Calculated properties

| compound | case | functional | remark | log10(reaction probability per collision from the gas) at 300 °C, site blocking by the layer ignored |
|---|---|---|---|---|
| dissociation of adsorbed HCOOH into adsorbed CHOH and O on Ru(0001) with 1.9 preadsorbed Cp ligands per nm² | 1.59 nm² of surface per periodic cell | harmonic transition-state theory on RPBE//rev-vdW-DF2 | any barrier to entering the layer is left out | -13.9 |